- Mo native oxide (a-MoO3 model, OH density 4.1 nm⁻²) versus a-SiO2 (OH density 4.1 nm⁻²), initial uptake of tricarbonyl(trimethylenemethane)ruthenium after the inhibitor acetic acid (100 Pa; a full layer wherever it stays), precursor partial pressure 10 Pa: transition-state theory on optB88-vdW//r2SCAN+rVV10 (no better than guessing on published processes) (remark: r2SCAN+rVV10 missed its lab check on sticking probabilities; first steps on ideal surfaces, not a film's selectivity; one patch of a glass that a learned potential made; the limits are for a further step that takes 1 s or no time; the reference surface relaxed to a lower form; the slab has a lower form; this approach missed its lab check on selectivity; uptake on SiO2 may be too high; uptake on oxidised Mo is rough) lower limit of log10(uptake rate on oxidized Mo / uptake rate on SiO2) at 150 °C 0.5, upper estimate of the log10 relative uptake rate, surface-oxidized Mo versus SiO2, at 150 °C 2.1